First-principles data

At the DFT (r2SCAN) level, trigonal F₈Ga₂InLi (P3̄) shows a shortest Ga–F distance of 1.78 angstrom, a shortest Li–F distance of 1.98 angstrom and a shortest In–F distance of 3.02 angstrom. At the DFT (r2SCAN) level, tetragonal Cl₂Cu₃O₄Ra₂ (I4/mmm) shows a shortest Cu–O distance of 1.91 angstrom, a shortest Ra–O distance of 2.86 angstrom and a shortest Ra–Cl distance of 3.24 angstrom. According to DFT (r2SCAN), tetragonal ILuO₄Sb₂ (P4/mmm) has a shortest Sb–O distance of 2.16 angstrom, a shortest Lu–O distance of 2.33 angstrom and a shortest Sb–I distance of 3.56 angstrom. According to r2SCAN+U, monoclinic H₅NO₇Se₂V (P2₁/m) has a shortest N–H distance of 1.02 angstrom, a shortest H–O distance of 1.20 angstrom, a shortest V–O distance of 1.63 angstrom and a shortest Se–O distance of 1.71 angstrom. At the DFT (r2SCAN) level, orthorhombic AgAu₅La₆ (Immm) shows a shortest La–Au distance of 3.16 angstrom and a shortest La–Ag distance of 3.29 angstrom. According to DFT (r2SCAN), hexagonal HfNi₉Sc₂ (P6₃/mmc) has a smallest nickel–nickel separation d_min of 2.36 angstrom, a shortest Sc–Ni distance of 2.71 angstrom and a shortest Hf–Ni distance of 2.74 angstrom. At the DFT (r2SCAN) level, HfMn4P2 (P42/mnm) shows a shortest Mn–P distance of 2.29 angstrom and a shortest Hf–P distance of 2.79 angstrom. According to DFT (r2SCAN), tetragonal AgTiZr₄ (P4/mmm) has a shortest Zr–Ti distance of 2.99 angstrom and a shortest Zr–Ag distance of 3.02 angstrom. At the DFT (r2SCAN) level, AuAsSe (P1) shows a shortest As–Se distance of 2.45 angstrom and a shortest Au–As distance of 2.46 angstrom. At the r2SCAN+rVV10 level, HgIn4Br4 (C2/m) shows a shortest In–Br distance of 2.94 angstrom and a shortest Hg–In distance of 3.02 angstrom. At the r2SCAN+rVV10 level, rhombohedral Ac₃HfK₃S₈ (R3̄m) shows a shortest Hf–S distance of 2.60 angstrom, a shortest Ac–S distance of 2.95 angstrom and a shortest K–S distance of 3.20 angstrom. At the r2SCAN+U level, AlCrGeO6 (P42nm) shows a shortest Cr–O distance of 1.86 angstrom, a shortest Al–O distance of 1.88 angstrom and a shortest Ge–O distance of 1.88 angstrom. According to DFT (r2SCAN), orthorhombic CoPd₂ (Pnma) has a shortest Co–Pd distance of 2.60 angstrom. According to r2SCAN+rVV10, orthorhombic BaCoGe (Cmme) has a shortest Co–Ge distance of 2.37 angstrom and a shortest Ba–Ge distance of 3.31 angstrom. At the DFT (r2SCAN) level, Mg6InBi (P4/mmm) shows a shortest Mg–In distance of 3.11 angstrom, a smallest magnesium–magnesium separation d_min of 3.11 angstrom and a shortest Mg–Bi distance of 3.18 angstrom. According to r2SCAN+U, tetragonal GeMnO₆Sn (P4₂nm) has a shortest Ge–O distance of 1.89 angstrom, a shortest Mn–O distance of 1.91 angstrom and a shortest Sn–O distance of 2.04 angstrom. According to DFT (r2SCAN), rhombohedral F₆KNa₂Np (R3) has a shortest Na–F distance of 2.23 angstrom, a shortest Np–F distance of 2.31 angstrom and a shortest K–F distance of 2.61 angstrom. At the r2SCAN+U+rVV10 level, monoclinic Cl₄K₂Mn (P2₁/c) shows a shortest Mn–Cl distance of 2.35 angstrom and a shortest K–Cl distance of 3.07 angstrom. At the r2SCAN+rVV10 level, monoclinic Ag₂KSe₆Y₃ (C2/m) shows a shortest Ag–Se distance of 2.78 angstrom, a shortest Y–Se distance of 2.80 angstrom and a shortest K–Se distance of 3.05 angstrom. At the DFT (r2SCAN) level, Pd2Cu3Zn4 (C2/m) shows a shortest Cu–Zn distance of 2.55 angstrom and a shortest Pd–Zn distance of 2.59 angstrom. At the DFT (r2SCAN) level, monoclinic GaIn₃Sr₂ (Cm) shows a shortest In–Ga distance of 2.80 angstrom and a shortest Sr–In distance of 3.39 angstrom. According to r2SCAN+rVV10, triclinic C₃₂H₂₂CuN₈O₄S₄ (P1) has a shortest C–H distance of 1.08 angstrom, a shortest C–N distance of 1.16 angstrom, a shortest O–N distance of 1.23 angstrom, a smallest carbon–carbon separation d_min of 1.38 angstrom, a shortest C–S distance of 1.72 angstrom and a shortest Cu–S distance of 2.26 angstrom. At the DFT (r2SCAN) level, orthorhombic Mn₆NdSn₆ (Immm) shows a shortest Mn–Sn distance of 2.78 angstrom, a smallest tin–tin separation d_min of 2.89 angstrom and a shortest Nd–Sn distance of 3.09 angstrom. According to DFT (r2SCAN), tetragonal Ce₂InPd₂ (P4/mbm) has a smallest palladium–palladium separation d_min of 2.86 angstrom, a shortest Ce–Pd distance of 2.90 angstrom and a shortest Pd–In distance of 3.06 angstrom. At the DFT (r2SCAN) level, orthorhombic Ga₂InMg (Cmcm) shows a smallest gallium–gallium separation d_min of 2.63 angstrom, a shortest Mg–Ga distance of 2.82 angstrom and a shortest In–Ga distance of 2.95 angstrom. According to r2SCAN+U+rVV10, triclinic CeCl₈CuK₂ (P1̄) has a shortest Cu–Cl distance of 2.21 angstrom, a shortest Ce–Cl distance of 2.59 angstrom and a shortest K–Cl distance of 3.05 angstrom. According to DFT (r2SCAN), orthorhombic BaP₂Pd₄ (Cmmm) has a shortest Pd–P distance of 2.33 angstrom and a shortest Ba–P distance of 3.48 angstrom. At the DFT (r2SCAN) level, trigonal BrCl₂Na₃ (P3̄m1) shows a shortest Na–Cl distance of 2.83 angstrom and a shortest Na–Br distance of 2.93 angstrom. At the r2SCAN+rVV10 level, Th2IrI2 (C2/m) shows a shortest Th–Ir distance of 2.82 angstrom and a shortest Th–I distance of 3.34 angstrom. According to r2SCAN+U, orthorhombic CuO₃Ra₂ (Immm) has a shortest Cu–O distance of 1.93 angstrom and a shortest Ra–O distance of 2.77 angstrom. According to DFT (r2SCAN), cubic LiOsY₂ (Fm3̄m) has a shortest Li–Y distance of 3.00 angstrom and a shortest Y–Os distance of 3.00 angstrom. At the DFT (r2SCAN) level, cubic CoLa₄Mg (F4̄3m) shows a shortest La–Co distance of 2.89 angstrom, a smallest magnesium–magnesium separation d_min of 3.11 angstrom and a shortest La–Mg distance of 3.47 angstrom.